Calculated properties

O12 W1 Y6 [#148] was studied in DFT-HSE06, where its computed VBM–CBM gap equals 4.70 eV.
Within DFT-r2SCAN, Al8 La1 Sr3 [#25] (remark: the magnetic order is undecided) is found to have a maximum magnetic moment on an individual atom of 0.11 Bohr magnetons, a magnetization of 0.03 T and a magnitude of the spin polarization at the Fermi level of 42 %.